{"formula": "ScSbSe", "sg": "P4/nmm", "xc": "r2SCAN meta-GGA", "energy of formation [eV per atom]": -1.25}
{"formula": "hexagonal Ru₃Ti₃GeSi₂", "sg": "P6̄2m", "xc": "GGA-PBEsol", "energy of formation [eV per atom]": -0.77}